{"formula": "surface-hydroxylated m-HfO2(-111) (2.3 OH_t and 2.3 OH_br per nm²)", "case": "surface Hf atom (bonded to 5 O, and to O of the adsorbate; 1.5 Å below the adsorbate-free surface's top heavy atom) beside intact adsorbed HCHO, at a coverage of 0.76/nm²", "xc": "PBEsol ΔSCF on r2SCAN+rVV10 geometries", "remark": "its lab check passed, but had no case like this; its calibration, in a metal, may not carry over; a bond of the surface opens; less sure for a transition metal in a compound", "Hf 4f7/2 core ionization energy (relative to the vacuum level of the surface with no adsorbate, calibrated using one experimental peak) [eV]": 20.86}